Computed values

1. Na3Ag2AuCl6 in C2/m: RS-DDH calculated lowest direct bandgap 6.240 eV
2. Li2BaCaSb2 in P-3m1: hybrid DFT (HSE06) density ρ 4.320 g/cm^3, average nearest-neighbor distance 3.004 Å, lattice parameter a 4.831 Å, unit cell dimension c 8.269 Å, average nearest-neighbor distance at the 3-coordinate Sb site 2.820 Å
3. NbCoMo4 in Cmm2, +2.4% biaxial strain in the (001) plane, other dimensions held: DFT (r2SCAN) average nearest-neighbor distance 2.632 Å, minimum distance from Co to its nearest neighbors 2.496 Å, maximum distance from Co to its first-shell neighbors 2.908 Å
4. MoPt2Ag in P4/mmm, no. 123: EAM (force field) (remark: without LO-TO splitting) ω_max(Γ) 197 cm⁻¹
5. AsP7S12 in P1, no. 1: HSE06+D3(BJ) calculated band gap 3.09 eV
6. HfSnS4 in P-3m1, no. 164, +1.5% biaxial strain in the (0001) plane, other dimensions held: HSE06+D3(BJ) calculated lowest direct bandgap 2.632 eV
7. Co2Sn3Pb in Fmm2, no. 42, at 4 GPa: DFT (r2SCAN) atomic volume 18.0 Å³ per atom
8. PtS2 in R-3m, no. 166, -2.4% biaxial strain in the (0001) plane: rev-vdW-DF2 relative change in the (0001) interplanar spacing 3.973 %
9. Na2InGaS4 in I-4, no. 82: DFT (PBEsol) bulk elastic modulus 32 GPa
10. HgCd4SeTe4 in R3m, no. 160, +1.5% biaxial strain in the (0001) plane, other dimensions held: DFT (LDA) total energy per atom referenced to zero strain 4.715 meV per atom, average in-plane stress (tensile positive) 1.509 GPa
11. Sc3AlN4 in I4/mmm, no. 139: SevenNet-l3i5 (machine-learned potential) atomic volume 10.9 Å³ per atom
12. ferroelectric LiNbO3, +3.6% shear strain between [0001] and [1-100]: MGGAC calculated band gap 4.09 eV; vs expt.: unstrained LiNbO3 (R3c): optical gap 3.78 eV